Computed values

compound & symmetry & case & method & remark & result \\
\hline
AgRh4Sb3Sr2 & P-4m2 & gold incorporated on the rhodium sublattice (site 1 of 3), 1 in 16 & r²SCAN+SOC & - & average DOS within approximately ±0.4 eV of the Fermi level 0.637 states/eV per atom \\
HfMo4Sc & F-43m & niobium incorporated on the molybdenum sublattice, 1 in 16 & BEEF-vdW & - & average DOS within approximately ±0.4 eV of the Fermi level 0.908 states/eV per atom \\
MoN6Sc5 & C2/m & - & vdW-DF3-opt1 & - & average DOS within approximately ±0.4 eV of the Fermi level 0.376 states/eV per atom \\
CMoNbRu & P-6m2 & tantalum incorporated on the niobium sublattice, 1 in 8 & PBEsol & - & average DOS within approximately ±0.4 eV of the Fermi level 0.605 states/eV per atom \\
AlCu2Pt4Ru & P4/mmm & neutral copper-site vacancy (next to 8 Pt and 4 Ru), 32-atom cell & PBEsol & - & average DOS within approximately ±0.4 eV of the Fermi level 0.941 states/eV per atom \\
AlCuPdZn & P4mm & neutral zinc-site vacancy, 32-atom cell & HISS & - & average DOS within approximately ±0.4 eV of the Fermi level 0.223 states/eV per atom \\
WSi5C6 & Pmm2 & neutral C vacancy (site 2 of 4), 48-atom cell & PBEsol & - & average DOS within approximately ±0.4 eV of the Fermi level 0.243 states/eV per atom \\
Sn6GeSi5 & Pm & Sb substituting for Si (site 3 of 5), 1 in 10 & HSE06 & - & average DOS within approximately ±0.4 eV of the Fermi level 0.134 states/eV per atom \\
CoSn2 & I4/mcm & - & vdW-DF3-opt1 & - & average DOS within approximately ±0.4 eV of the Fermi level 0.558 states/eV per atom \\
Ag2In3La3Rh & P31m & neutral silver-site vacancy, 27-atom cell & PBEsol & - & average DOS within approximately ±0.4 eV of the Fermi level 0.892 states/eV per atom \\
N5Ti2W3 & P-6m2 & - & HSEsol+SOC & - & average DOS within approximately ±0.4 eV of the Fermi level 0.211 states/eV per atom \\
SnGe4 & Cm & Bi substituting for Sn (site 1 of 2), 1 in 6 & HSE06 & - & average DOS within approximately ±0.4 eV of the Fermi level 0.151 states/eV per atom \\
RhTi3Zn2 & P4mm & lithium incorporated on the zinc sublattice (next to 1 Rh, 9 Ti and 4 Zn), 1 in 8 & r²SCAN+SOC & - & average DOS within approximately ±0.4 eV of the Fermi level 0.695 states/eV per atom \\
BRuTa & Pmma & - & r²SCAN-L & - & average DOS within approximately ±0.4 eV of the Fermi level 0.514 states/eV per atom \\
LaPd9Y2 & P4/mmm & - & vdW-DF3-opt1 & - & average DOS within approximately ±0.4 eV of the Fermi level 0.509 states/eV per atom \\
Pd6ZnZr & P4/mmm & - & optB86b-vdW & - & average DOS within approximately ±0.4 eV of the Fermi level 0.641 states/eV per atom \\
Ag2PdPt5 & C2/m & neutral platinum-site vacancy (next to 4 Pd and 8 Pt), 32-atom cell & PBEsol & - & average DOS within approximately ±0.4 eV of the Fermi level 1.149 states/eV per atom \\
IrSn2 & Fm-3m & germanium incorporated on the tin sublattice, 3.12% Ge & vdW-DF3-opt1 & doubtful & average DOS within approximately ±0.4 eV of the Fermi level 0.472 states/eV per atom \\
Ba2Cu2Mg & P4/mbm & - & PBEsol & - & average DOS within approximately ±0.4 eV of the Fermi level 0.667 states/eV per atom \\
HfZr2Ti2N5 & I4mm & - & HSE06 & - & average DOS within approximately ±0.4 eV of the Fermi level 0.338 states/eV per atom \\
Al3Ir & P6_3/mmc & - & TM & - & average DOS within approximately ±0.4 eV of the Fermi level 0.227 states/eV per atom \\
ordered Hf2.5Zr0.5AlC & Amm2 & - & HSE06 & - & average DOS within approximately ±0.4 eV of the Fermi level 0.419 states/eV per atom \\
Si2C & Cm & N substituting for C (site 3 of 4), 12.5% N & HSE06 & - & average DOS within approximately ±0.4 eV of the Fermi level 0.077 states/eV per atom \\
Mo2N4TaW & C2 & neutral nitrogen-site vacancy (next to 3 Mo, 2 Ta and 1 W), 24-atom cell & MS1 & - & average DOS within approximately ±0.4 eV of the Fermi level 0.398 states/eV per atom \\
Al3Ni2Ru & P-3m1 & neutral aluminum-site vacancy (next to 5 Ni and 3 Ru), 36-atom cell & HSE06 & - & average DOS within approximately ±0.4 eV of the Fermi level 0.375 states/eV per atom \\
Ni4SiY & Cmmm & - & LDA & - & average DOS within approximately ±0.4 eV of the Fermi level 0.639 states/eV per atom \\
BaP2Pd4Sn & P4/mmm & neutral phosphorus on the tin site, 32-atom cell & PBEsol & - & average DOS within approximately ±0.4 eV of the Fermi level 0.573 states/eV per atom \\
La4Al3O10 & I4/mmm & - & r2SCAN & - & average DOS within approximately ±0.4 eV of the Fermi level 0.153 states/eV per atom \\
Au2In2Pd3 & R-3m & cobalt incorporated on the gold sublattice, 1 in 8 & r²SCAN+rVV10 & - & average DOS within approximately ±0.4 eV of the Fermi level 0.344 states/eV per atom; near-EF spin polarization -4.76 %; net spin magnetic moment per cell 2.067 μ_B; largest on-site spin moment 2.056 μ_B \\
AlPd3Pt4 & C2/m & - & optB88-vdW & - & average DOS within approximately ±0.4 eV of the Fermi level 0.941 states/eV per atom \\
Ba3YHf2O9 & P-3m1 & - & MVS & - & average DOS within approximately ±0.4 eV of the Fermi level 0.640 states/eV per atom \\
E-phase NiSiTi & - & - & LDA & - & average DOS within approximately ±0.4 eV of the Fermi level 0.554 states/eV per atom \\